Simulation summary

Q: What does r2SCAN meta-GGA give for the point defect F(C) in cubic diamond (C) (charge state -2, C1 symmetry)?
A: The bond length r(F–C) in the defect centre is 1.305 Å and the net spin magnetic moment is 1 μ_B.